Computed values

formula, space group, case, theory, remark, result
Si, -, complex formed by a substitutional tellurium atom and a substitutional nitrogen atom (TeSi–NSi), hybrid DFT (HSE06), -, M_tot (q = +1) 0 μ_B
baddeleyite-type HfO2, -, complex formed by a silicon-on-hafnium substitution and a magnesium-on-hafnium substitution (SiHf–MgHf), hybrid DFT (HSE06), the host may rearrange around Mg_Hf–Si_Hf(0), M_tot (q = 0) 0 μ_B
baddeleyite (ZrO2), -, complex formed by a titanium-on-zirconium substitution and a nitrogen-on-oxygen substitution (TiZr–NO), hybrid DFT (HSE06), -, M_tot (q = +4) 1 μ_B; M_tot (q = +3) 0 μ_B; M_tot (q = +2) 1 μ_B; M_tot (q = -1) 0 μ_B; M_tot (q = -2) 1 μ_B
C, No. 227, complex formed by a substitutional tin atom and a substitutional magnesium atom (SnC–MgC), hybrid DFT (HSE06), -, M_tot (q = +2) 2 μ_B; M_tot (q = +1) 1 μ_B; M_tot (q = 0) 0 μ_B; M_tot (q = -1) 1 μ_B; M_tot (q = -2) 0 μ_B